crystal	case	theory	d(N_ads–Ir_surf), shortest [angstrom]	N–H bond distance in the adsorbate [angstrom]	length of the N–N bond in the adsorbed state [angstrom]
N2H4 adsorbed on Ir(111) with a precoverage of 2.9 PF3 nm⁻²	1.03 nm² cell	rev-vdW-DF2	2.14	1.03	1.49